Computed values

When tetragonal CeNbO₄(001) [No. 88] (d_slab = 11.2 Å) is calculated with SevenNet-l3i5 (machine-learned potential), the surface energy is 0.64 J/m2.

We ran SevenNet-l3i5 (machine-learned potential) on the (100) surface of RhAs [Pnma] (5.6 Å film) and found that its surface energy is 1.14 J/m2.

When the (10-10) surface of Pb2SnS2Te [P-3m1] (7.4 Å film) is calculated with PET-OMat-S (machine-learned potential), the surface energy is 0.21 J/m2.

When α-ZrSi(110) [No. 62] (d_slab = 5.0 Å) is calculated with HSE03 (remark: doubtful: it includes the strain energy of another functional's geometry), the surface energy is 1.95 J/m2.